First-principles data

PBEsol on HSE06 geometries gives Sr(Hf)–Sr(Hf) in ferroelectric orthorhombic HfO2 (charge -1, spin 1/2, about C1 symmetry, nucleus: O with 1 O at 2.06 Å and 4 Hf at 2.14 to 2.29 Å, 2.06 Å from the atom with the most spin) (remark: the electron may be partly the host's own) a ¹⁷O hyperfine coupling (A_xx + A_yy + A_zz)/3 of -61.8 MHz, an A_dip(¹⁷O) (A∥ = A_iso + 2A_dip) of -53.6 MHz, a nuclear quadrupole coupling constant of ¹⁷O of -5.22 MHz and a ∫(ρ↑ − ρ↓) dV over the atom's Voronoi cell of 0.339 electrons.